Calculated properties

Within hybrid DFT (HSE06), the (110) surface of Sr2Sn3O8 (C2/m) (11.1 Å film) is found to have a surface energy of 1.02 J/m2.
the LaVNiP₂(100) surface (I4̄m2, #119) (t_film = 3.8 Å) was studied in PBEsol+DMFT, where its calculated band gap equals 0.00 eV.